Computed values

## YAgS2 in C2, (100) surface, 16.6 Å film
DFT-r2SCAN results
electron affinity: 4.37 eV

## (100) SmCu₂Sn₂ surface in P4/nmm, 6.6-Å-thick slab
DFT-PBEsol results
N(E) within ~0.2 eV of EF: 2.350 states/eV per atom
spin polarization near the Fermi level: 74.76 %
maximum local spin moment: 5.714 μB

## InGa₅TeSe₅ in Cm
r2SCAN+rVV10 results
volume per atom: 26.5 Å³/atom

## MgZnO2 in Pmma, Hg substituting for Zn (site 1 of 2), 1 in 8
DFT-HSE06 results
energy of substitution: 3.92 eV

## Mg2Ag3In in Cmmm, neutral Ag vacancy (next to 6 Ag, 3 In and 5 Mg), 36-atom cell
DFT-HSE06 results
N(E) within ~0.4 eV of EF: 0.210 states/eV per atom

## (110) Sr₂Ag surface in C2/m, 12.0-Å-thick slab
rev-vdW-DF2 results
remark: doubtful: it includes the strain energy of another functional's geometry
γ_surf: 0.61 J/m2

## platinum ditelluride in P6₃mc, sheet, 1 ML
HSE06+D3(BJ) results
electron affinity: 3.94 eV

## TiTa₂Nb₂ in C2/m
DFT-r2SCAN results
N(E) within ~0.2 eV of EF: 1.432 states/eV per atom

## Bi₂Sb₂Te₃ in R-3m, neutral Te on the Sb site, 28-atom supercell
DFT-PBEsol results
calculated E_gap (HOMO-LUMO): 0.000 eV

## Cu2HgSiS3Se in Cm
r2SCAN+D3(BJ) results
volume per atom: 19.6 Å³/atom

## (110) Y₅CuTe₄ surface in I4/m, 6.7-Å-thick slab
r2SCAN+SOC results
remark: doubtful: the average over energy may be far from the value at the Fermi level itself, and can even change the other way
N(E) within ~0.2 eV of EF: 0.585 states/eV per atom

## SnSi₁₃ in I-4m2, neutral Si self-interstitial, Sn-rich case, periodic cell with 28 atoms
DFT-HSE06 results
remark: doubtful: it includes the strain energy of another functional's geometry
energy of formation: 3.73 eV

## WMoPtAl₉ in P312
optPBE-vdW results
N(E) within ~0.4 eV of EF: 0.484 states/eV per atom

## Ga3AlBAs5 in Cm, (010) surface, 3.9 Å film
PBEsol+D3(BJ) results
IP: 5.27 eV

## CuInTe2 in I-42d, Mn substituting for Cu, 1 in 10
r2SCAN+rVV10 results
remark: doubtful
energy of substitution: 0.10 eV

## Zr₃Mo₃N₄ in R32, Ti replacing Zr, site fraction 1/12
r2SCAN+rVV10+SOC results
N(E) within ~0.4 eV of EF: 0.484 states/eV per atom